Calculated properties

crystal; case; method; remark; quartet–doublet electronic energy gap (E_Q − E_D) [eV]
gaseous Mo(C2H4)(CO)2⁺; doublet, cation of: dicarbonyl(ethylene)molybdenum; PBE0-D3(BJ)//ωB97X-D3(BJ); a ground state's spin is unsure; 0.13
gaseous Mo(PhEt)⁻; doublet, anion of: (ethylbenzene)molybdenum; ωB97M-V//ωB97X-D3(BJ); -; 0.36
gaseous WHF3⁻; doublet, anion of: trifluorohydridotungsten; PBE0-D3(BJ)//ωB97X-D3(BJ); a ground state's spin is unsure; -0.02
gaseous WCpH⁻; doublet, anion of: (cyclopentadienyl)hydridotungsten; B2GP-PLYP-D3(BJ)//ωB97X-D3(BJ); -; 0.42
gaseous TiF(NH2)⁻; doublet, anion of: amidofluorotitanium; B2GP-PLYP-D3(BJ)//ωB97X-D3(BJ); spin-contaminated; 0.36